## (100)-oriented GaAl surface (Aem2, No. 39), film thickness 13.7 Å
r2SCAN+D3(BJ) results
calculated energy band gap: 0.00 eV